Simulation summary

According to DFT-r2SCAN, Zr8C3O2 in C2/m has a C_abs/V of a small sphere in water (400–700 nm) of 17 μm²/μm³ and a C_abs/V of a small sphere in water (700–1350 nm) of 6.5 μm²/μm³.
At the DFT-r2SCAN level, Ta2NbPt3 in Pmma (remark: metallic, and in good metals electrons carry most of the heat) shows a K/μ of 2.08, a longitudinal elastic wave velocity (vl) of 4.89 km s⁻¹, a S-wave velocity VS of 2.65 km s⁻¹, an average speed of sound of 2.96 km s⁻¹, a Debye temperature θD of 348 K and a κ_min of 0.89 W/mK.
At the DFT-r2SCAN level, anhydrous carnotite (KUVO6) shows a 44 component of the elastic stiffness tensor in Voigt notation of 36.8 GPa, a 55 component of the elastic stiffness tensor in Voigt notation of 13.1 GPa, a 66 component of the elastic stiffness tensor in Voigt notation of 11.4 GPa, a 15 component of the elastic stiffness tensor in Voigt notation of -7.2 GPa, a 25 component of the elastic stiffness tensor in Voigt notation of -11.5 GPa and a 35 component of the elastic stiffness tensor in Voigt notation of -22.1 GPa.
At the r²SCAN+rVV10 level, (NH4)2S5 in P21/c shows a hole eff. mass (10° from a) of 1.1 m_0, a hole effective mass along [010] of 7.3 m_0 and a hole effective mass at 10 degrees from the direction perpendicular to the ab plane of 12 m_0.